crystal & symmetry & functional & remark & result \\
\hline
Sr$_{3}$Fe$_{2}$CmO$_{8}$ & Amm2 & r2SCAN+U shifted to the HSE06 gap & - & direct absorption at 589 nm 25 per μm \\
KSnVCl6 & P312 & r2SCAN+U+rVV10 shifted to the HSE06 gap & - & direct absorption at 589 nm 12 per μm \\
germanium(II) selenide & Cmcm & r2SCAN+rVV10 shifted to the HSE06 gap & - & direct absorption at 589 nm 100 per μm \\
K$_{3}$NaAu$_{2}$As$_{2}$ & Pm & r2SCAN+rVV10 shifted to the HSE06 gap & - & direct absorption at 589 nm 10 per μm \\
Ti$_{2}$O$_{2}$F$_{3}$ & Cc & r2SCAN+U shifted to the HSE06 gap & - & direct absorption at 589 nm 11 per μm; efficiency of an ideal solar cell 0.5 μm thick by direct absorption 25.3 % \\
BaMoN$_{3}$ & C2/m & r2SCAN shifted to the HSE06 gap & - & direct absorption at 589 nm 24 per μm \\
NaSr$_{2}$IrO$_{6}$ & P2$_{1}$/c & r2SCAN shifted to the HSE06 gap & - & direct absorption at 589 nm 6.5 per μm \\
Tl$_{2}$Ce$_{2}$NpS$_{6}$ & C2/m & r2SCAN+rVV10 shifted to the HSE06 gap & - & direct absorption at 589 nm 10 per μm \\
Ho$_{5}$V$_{2}$O$_{12}$ & P$\bar{1}$ & r2SCAN+U shifted to the HSE06 gap & 4f levels left out & direct absorption at 589 nm 0.0083 per μm \\
KSnH & P21/m & r2SCAN+rVV10 shifted to the HSE06 gap & - & direct absorption at 589 nm 15 per μm \\
PbHS & P21/c & r2SCAN shifted to the HSE06 gap+SOC & - & direct absorption at 589 nm 6.3 per μm \\
Ca$_{2}$Ir$_{3}$O$_{8}$ & C2/m & r2SCAN shifted to the HSE06 gap & - & direct absorption at 589 nm 42 per μm \\